{"compound": "LaNiGe2Si", "space_group": "I4mm, tetragonal", "method": "r2SCAN", "lowest principal value of ρ_e-ph at room temperature from the r2SCAN functional [μΩ cm]": 10.31, "r2SCAN electrical resistivity anisotropy ratio (max/min)": 3.45, "phonon contribution to the electrical resistivity at 77 K (Ziman formula) [μΩ cm]": 1.93, "temperature coefficient of resistivity (TCR) due to electron-phonon scattering at room temperature, calculated with r2SCAN [% per K]": 0.372, "r2SCAN Drude scattering time τ at room temperature [fs]": 16.3, "Drude plasma frequency calculated with r2SCAN [eV]": 4.72}